Computed values

formula; space group; method; result; experiment
ZnBi2O6; P-31m; HSE06 hybrid DFT; theoretical minimum direct band gap 1.18 eV; ZnBi2O6 (P42/mnm): optical gap = 1.7 eV (diffuse reflectance)
Rb3(OH)3·2H2O; Pm; HSE06 hybrid DFT; theoretical minimum direct band gap 5.64 eV; -
Ag2Zn2TeO6; C2/m; r²SCANh; "theoretical minimum direct band gap 2.09 eV; theoretical electronic band gap Eg with SOC included 1.95 eV; density ρ 6.23 g/cm3; E_compound − E_competing phases 27 meV/atom"; -
MnNa2F4; P-3; r2SCAN meta-GGA; theoretical minimum direct band gap 2.82 eV; -
TaLaO4; P2/c; HSE06 hybrid DFT; "theoretical minimum direct band gap 5.84 eV; density ρ 7.72 g/cm3"; -
BaV2F6; P63/mcm; HSE06 hybrid DFT; theoretical minimum direct band gap 3.39 eV; -
Ca2LaSbO6; P21/c; HSE06 hybrid DFT; theoretical minimum direct band gap 5.77 eV; -
GaFeF6; R-3; HSE06 hybrid DFT; theoretical minimum direct band gap 5.29 eV; -
CrScF5; C2/c; r²SCAN+U+rVV10; theoretical minimum direct band gap 2.86 eV; -
Ge5F12; P21/c; r²SCAN+rVV10; theoretical minimum direct band gap 5.01 eV; -
InNaSe2; R-3m; HSE06 hybrid DFT; theoretical minimum direct band gap 2.11 eV; -
BiBa2Te; P63/mmc; HSE06 hybrid DFT; theoretical minimum direct band gap 1.25 eV; -
MnBa2S3; C2221; HSE06 hybrid DFT; theoretical minimum direct band gap 3.04 eV; -
W2ScCuO8; P1; r2SCAN meta-GGA; theoretical minimum direct band gap 1.28 eV; -
Pb3Th2Cl14; C2; DFT (PBE); theoretical minimum direct band gap 3.89 eV; -
Be4MgTeSe4; P21; HSEsol; "theoretical minimum direct band gap 3.95 eV; theoretical electronic band gap Eg with SOC included 3.46 eV; density ρ 4.33 g/cm3; E_compound − E_competing phases 51 meV/atom"; -
HfGa2O5; Cmcm; HSE06 hybrid DFT; theoretical minimum direct band gap 5.28 eV; -
BaSiP2; C2/c; HSE06 hybrid DFT; theoretical minimum direct band gap 1.92 eV; -
Y2Mg7S10; P-1; HSE06 hybrid DFT; "theoretical minimum direct band gap 3.86 eV; density ρ 2.98 g/cm3; E_compound − E_competing phases 27 meV/atom"; -
Mn5(SO4)6; P-1; r2SCAN meta-GGA; theoretical minimum direct band gap 0.80 eV; -
wurtzite-derived ZnSiN2; -; HSE06 hybrid DFT; theoretical minimum direct band gap 5.17 eV; -
Mn4CsAsSe3; Amm2; HSE06 hybrid DFT; "theoretical minimum direct band gap 2.52 eV; density ρ 3.83 g/cm3"; -
TaCs3S4; Pnma; r²SCAN+rVV10; theoretical minimum direct band gap 3.28 eV; -
Be3O8P2; R3m; r²SCAN+rVV10; theoretical minimum direct band gap 5.65 eV; -